Task: estimate the DFT-r2SCAN result for the (100) surface of Rb4Nb4SbO6(B2O5)3(BO3) in P1.
Answer: surface energy 0.31 J/m2

Task: estimate the DFT-r2SCAN result for the (11-1) surface of Ca3LaFe8As8 in C2/m.
Answer: surface energy 0.68 J/m2

Q: What does r2SCAN+rVV10 give for a (101̄1)-oriented trigonal Sc₂O surface in P3̄m1?
A: The surface energy is 1.57 J/m2.

Task: estimate the DFT-r2SCAN result for a (001)-oriented tetragonal Mg₅Pt₁₁Ge₂ surface in P4/mmm.
Answer: surface energy 1.32 J/m2